DFT results

Calculations on Si-O bond breaking by H2PO4⁻ in the water-solvated Si(CH3)3-OSiH3 cluster model of a low-permittivity organosilicate (3 further explicit waters, etchant at 1 mol/L, direct path with no adduct) with B3LYP-D4/C-PCM (remark: this method missed its lab check) yield a G(top) − G(bottom) at 25 °C for the two points that set the ωB97M-V barrier of 122.8 kJ mol⁻¹.
Calculations on one NH3 molecule in amorphous-phase Si4O5N2 with transition-state theory on r²SCAN on r²SCAN+rVV10 geometries (remark: not checked against measurements; a learned potential made the glass; may hold only below about 10^-3 Pa; uncertain by an order of magnitude or more; a real film may be far more permeable; in some cells a lower path may be missing, or one of the path's saddles is unconfirmed, so the barrier may be too low) yield a log10 of the permeability coefficient in mol/(m·s·Pa) at infinite dilution and 25 °C, median over 5 simulation cells of -38.2.
Calculations on a slab model of the monoclinic HfO2 (-111) surface (P21/c, free-standing, 6 cation layers) (bare, doped with 1 Zr for Hf per 44 Å² cell, dopants in the second cation layer) with LDA on r²SCAN+rVV10 geometries (remark: not checked against measurements) yield a solution energy (taking up monoclinic ZrO2 and giving off monoclinic HfO2) of -0.009 eV per Zr and a dopant-induced shift in the vacuum-level step ΔE_vac (dopant side minus far side) of -0.02 eV.
With ωB97X-D3(BJ), we obtain for gaseous HfCl4(OMe2)⁻ (doublet, anion of: tetrachloro(dimethyl ether)hafnium) a minimum Hf–Cl distance between central atom and ligand of 2.417 Å, a longest Hf–Cl distance from the central atom to a ligand of 2.469 Å, a d(Hf–O) of 2.429 Å, a narrowest Cl–Hf–Cl angle of 93 °, a maximum Cl–Hf–Cl valence angle of 149 ° and a smallest Cl–Hf–O valence angle of 79 °.
Calculations on the reaction Mg-O + H2O → Mg-OH + H-O of one molecule with one Mg-O bond in amorphous CaMgSi2O6 (at one 2.01 Å bond picked as typical, with the attacked Mg bonded to 6 O, and the leaving O to 1 Si, 2 Mg and 1 Ca at angles of 100°, 110° and 126° to the bond) with r²SCAN+rVV10 (remark: a learned potential made the glass) yield a calculated band gap at Γ of the host cell before the molecule is added of 4.73 eV and a calculated supercell band gap at Γ with the unreacted molecule nearby of 4.69 eV.
With HSE06-D3(BJ)//r²SCAN+rVV10, we obtain for trimethoxy(propyl)silane adsorbed on amorphous MoO3 slab with a surface OH density of 4.1 per nm², modeling the native oxide on molybdenum (1.46 nm² cell) (remark: not checked against measurements; one patch of a glass that a learned potential made) an E_ads of the molecule (negative = bound) of -1.09 eV.
With PBEsol, we obtain for D022 NbNi3 (r2SCAN structure) a ρ₀λ product along a (constant mean free path approximation) of 11.7 ×10⁻¹⁶ Ω m², a c-axis ρ₀λ figure of merit in the constant-mean-free-path approximation of 18.6 ×10⁻¹⁶ Ω m² and a ρ·λ (constant-MFP model, with ρ taken as 3/Tr σ) of 13.4 ×10⁻¹⁶ Ω m².
With r²SCAN molecular dynamics, we obtain for one impact of a neutral 25 eV Ar atom on Cl-Si(100)(2×1) with one Si-Cl bond on each dimer atom (incident along the normal, aimed at a point 0.1 Å from the highest Si atom, on a line that passes 0.75 Å from Cl 1.9 Å above the top and 0.10 Å from Si at the top, slab at 0 K, depths below the host's highest atom, negative above it) (remark: one trajectory, not a mean) a shortest projectile–atom distance in the 41.7 fs snapshot of 2.45 Å, a shortest projectile–atom distance in the 59.5 fs snapshot of 2.30 Å, a shortest projectile–atom distance in the 137.3 fs snapshot of 2.88 Å, a shortest projectile–atom distance in the 179.3 fs snapshot of 3.01 Å, a shortest projectile–atom distance in the 221.3 fs snapshot of 3.19 Å and a shortest projectile–atom distance in the 305.3 fs snapshot of 3.96 Å.
Calculations on wurtzite-structure Ga0.75Sc0.25N with 25% of its cation sites occupied by Al (stress-free, one quasi-random Ga24Sc12Al12N48 cell, single domain) with r²SCAN+rVV10 yield a frozen-ion piezoelectric constant e33 of -0.77 C/m², an internal-strain contribution to the piezoelectric constant e33 of 2.52 C/m² and a clamped-ion elastic modulus C33 of 386 GPa.
Calculations on the prereaction complex for the ligand exchange ScBr3(g) + SiH3N(CH3)2(g) → Sc(N(CH3)2)Br2(g) + SiH3Br(g) (singlet) with ωB97X-D3(BJ) yield a Si–Br separation for the bond created by the reaction of 3.59 Å and a silicon-bromine bond order from Mayer analysis for the bond that the reaction forms of 0.03.
With optB88-vdW//rev-vdW-DF2, we obtain for the reaction CH3CH2CH3* → CH3CH2CH2* + H* on Mo(111) (remark: the same calculation in rev-vdW-DF2 missed its lab check) an activation energy from the adsorbed reactant of 0.64 eV and an Ea,app (from the gas-phase reactant) of 0.19 eV.
Calculations on the reaction CH3CC* → CH2CC* + H* on Si-terminated C49-TiSi2(021) (axes a < c < b) with rev-vdW-DF2 yield a TS C···H distance (bond cleavage) of 1.61 Å, an imaginary frequency of the transition state (magnitude, rigid slab) of 835 cm⁻¹, a net QTAIM charge on the adsorbate in the transition state of -2.25 e and an E_ZPE(TS) − E_ZPE(IS) of -0.16 eV.
Calculations on an isolated pair of neutral Cl and Kr atoms (lowest electronic state found, classical scattering by the repulsive part of the potential, by centre-of-mass energy) with scalar-relativistic Hartree-Fock (remark: not checked against measurements) yield a σm at 100 eV of 4.17 Å², a σm at 300 eV of 2.42 Å², a σm at 1000 eV of 1.14 Å² and a σm at 3000 eV of 0.545 Å².
With rev-vdW-DF2, we obtain for cyclo[CH2CH2CH2CHCHCH] adsorbed on W(110) a minimum bond length from adsorbed-species carbon to surface tungsten of 2.16 Å and a d_max(C-C) within the adsorbate of 1.54 Å.
With r²SCAN+rVV10, we obtain for P21/c monoclinic Hf0.5Zr0.5O2 with 6.25% Al and 3.12% Si cation-site substitution and 1.56% compensating O-site vacancies (stress-free, one quasi-random Zr15Hf14Al2SiO63 cell) an effective coordination of Si atoms of 4.0, a d_mean(Si), bond length of 1.670 Å, an effective coordination of O atoms of 3.1 and a d_mean(O), bond length of 2.077 Å.
Calculations on gaseous WO2(OH) (name: hydroxodioxotungsten) with B2GP-PLYP-D3(BJ)//ωB97X-D3(BJ) (remark: not checked against measurements) yield a vertical ionisation energy (VIE) of 9.50 eV, an adiabatic IP of 8.91 eV, an EA_v of 1.90 eV, an AEA of 2.11 eV and an anion vertical detachment energy of 2.23 eV.
With HSE06 on r²SCAN geometries, we obtain for a Zn atom (bonded to 4 O and 1 H; to 5 O without the defect; 1.95 Å from the defect) at an O vacancy holding one H (charge +1; as H on metal; the missing O was bonded to 1 In and 3 Zn; nearest metals Zn at 2.0 Å, In at 2.1 Å, Zn at 2.4 Å, Zn at 2.5 Å and Zn at 3.4 Å) in a-InGaZnO (In:Ga:Zn = 3:1:2) (remark: such values missed their lab check; a learned potential made the glass; the sign means little, as η is near 1) a ⁶⁷Zn quadrupolar coupling constant C_Q of -10.8 MHz.
With PBEsol ΔSCF on r²SCAN+rVV10 geometries, we obtain for a C atom (in C2H5; bonded to 2 H and C, and to 3 Ru of the surface; one of 2 alike) of the adsorbed product of the step ZnEt* → Zn* + Et* (earlier: ZnEt2 dissociates at its bond to Et) on bare Ru(0001) slab (coverage 0.99 per nm²) (remark: its lab check passed, but had no case like this; the product may have lower forms) a C 1s core-level binding energy relative to EF (calibrated against one experimental peak) of 284.58 eV.
Calculations on aqueous-phase [Ag(CN)(H2O)2] (distorted T-shaped, singlet, ligand bound by 1 C; ligand, in any protonation state: cyanide) with B3LYP-D4/C-PCM with no outer waters yield an Ag–C(ligand) bond length of 2.045 Å, a length of the shortest Ag–OH₂ bond of 2.234 Å and a longest Ag–water bond distance of 2.655 Å.
With HISS, we obtain for substitutional Cl at the O site in amorphous InGaZnO4 quenched at 3 K/ps (at an O site originally bonded to Zn at 1.99 Å, In at 2.03 Å, In at 2.05 Å) (remark: a learned potential made the glass; not checked against measurements; one site in one model) an O-vacancy filling reaction energy vs. ½Cl2 (q_empty = 0, q_filled = +1, EF at CBM, favorable below zero) of -1.45 eV and an O-vacancy filling reaction energy vs. ½Cl2 (q_empty = +2, q_filled = +1, EF at CBM, favorable below zero) of -2.91 eV.
Calculations on a neutral W atom interacting with a neutral Os atom in vacuum (lowest electronic state found, the interaction energy over the bare nuclei's repulsion) with scalar-relativistic r²SCAN (remark: not checked against measurements) yield a screening function at an interatomic distance of 0.45 Å of 0.0412, a screening function at an interatomic distance of 0.5 Å of 0.0322, a screening function at an interatomic distance of 0.6 Å of 0.0195, a screening function at an interatomic distance of 0.7 Å of 0.0123, a screening function at an interatomic distance of 0.8 Å of 0.00795 and a screening function at an interatomic distance of 0.9 Å of 0.00519.
With HSE06, we obtain for C on O's site in HfO2 (Pca21) (charge -1, spin 1/2, on the O site with 4 Hf at a mean 2.18 Å, about C1 symmetry, nucleus: Hf with 6 O at 2.05 to 2.26 Å and 1 C at 2.13 Å, 2.13 Å from the atom with the most spin) (remark: the electron may be partly the host's own) an integrated spin magnetization in the atom's Voronoi volume of 0.004 electrons and a PAW-sphere p spin population of the atom of 0.001 electrons.
With PBE0-D3(BJ)/SMD//B3LYP-D4 with no outer waters and a literature proton hydration energy, we obtain for H⁺ release from C4H6O6 forming C4H5O6⁻ in aqueous medium (ligand, in any protonation state: L-tartrate) (remark: the same calculation in ωB97M-V/SMD missed its lab check; the method's mean absolute error on like measurements is 3.8 log units) a negative base-10 logarithm of the acid dissociation constant at 25 °C of 4.3.
With r²SCAN+rVV10//rev-vdW-DF2, we obtain for the reaction CHNH* → HCN* + H* on Mo/Si-terminated tetragonal MoSi2(110) (remark: not checked against measurements) a ΔE_rxn (species adsorbed separately) of 0.42 eV.